First-principles data

4H-carborundum (space group #186), Ti-O pair (Ti_Si–O_C), 4H polytype, charge -1, spin 1/2, on the hexagonal site of C and the quasi-cubic site of Si, about Cs symmetry, nucleus: Si with 4 C at 1.84 to 1.91 Å, 3.34 Å from the atom with the most spin, mean of 2 alike / HSE06 (remark: the isotropic part lacks core polarization) / ²⁹Si A-tensor principal component of least magnitude -15.2 MHz / middle principal silicon-29 HFC value by magnitude -15.5 MHz / ²⁹Si HF tensor principal value Aii (largest in magnitude) -17.1 MHz
Si (elemental silicon), vanadium at an interstitial site complexed with Au on a lattice site, charge +2, spin 1, about C2v symmetry, nucleus: Si with 3 Si at 2.35 to 2.39 Å, 1 V at 2.45 Å and 1 Au at 2.48 Å, 2.45 Å from the atom with the most spin, mean of 2 alike / HSE06 (remark: the isotropic part lacks core polarization) / ²⁹Si A-tensor principal component of least magnitude 37.0 MHz / middle principal silicon-29 HFC value by magnitude 37.9 MHz / ²⁹Si HF tensor principal value Aii (largest in magnitude) 64.1 MHz
zircon-type hafnium(IV) silicate, Y-B pair (Y_Hf–B_Si), charge -1, spin 1/2, about Cs symmetry, nucleus: Si with 4 O at 1.62 to 1.63 Å, 4.84 Å from the atom with the most spin / HSE06 (remark: the isotropic part lacks core polarization) / ²⁹Si A-tensor principal component of least magnitude 0.39 MHz / middle principal silicon-29 HFC value by magnitude 1.33 MHz / ²⁹Si HF tensor principal value Aii (largest in magnitude) 1.39 MHz
beta-trisilicon tetranitride, Si-Mg pair (Si_N–Mg_Si), charge 0, spin 1/2, on the N site with 3 Si at a mean 1.73 Å, about Cs symmetry, nucleus: Si with 3 N at 1.87 to 1.99 Å, part of the defect, 4.6 Å from the atom with the most spin / HSE06 (remark: the isotropic part lacks core polarization) / ²⁹Si A-tensor principal component of least magnitude 0.06 MHz / middle principal silicon-29 HFC value by magnitude -0.35 MHz / ²⁹Si HF tensor principal value Aii (largest in magnitude) -0.48 MHz
quartz (silicon(IV) oxide) (space group #154), Tc at the Si position (Tc_Si), charge +1, spin 1, about C2 symmetry, nucleus: Si with 4 O at 1.59 to 1.67 Å, 3.21 Å from the atom with the most spin, mean of 2 alike / HSE06 (remark: the isotropic part lacks core polarization) / ²⁹Si A-tensor principal component of least magnitude -6.23 MHz / middle principal silicon-29 HFC value by magnitude -6.57 MHz / ²⁹Si HF tensor principal value Aii (largest in magnitude) -9.54 MHz
zinc-blende SiGe (space group F-43m), Cr on Si's site, an ordered alloy, charge -1, spin 3/2, about C3v symmetry, nucleus: Si with 4 Ge at 2.40 to 2.41 Å, 3.91 Å from the atom with the most spin, mean of 6 alike / HSE06 (remark: may be spin-contaminated; the isotropic part lacks core polarization) / ²⁹Si A-tensor principal component of least magnitude -2.60 MHz / middle principal silicon-29 HFC value by magnitude -3.51 MHz / ²⁹Si HF tensor principal value Aii (largest in magnitude) -4.13 MHz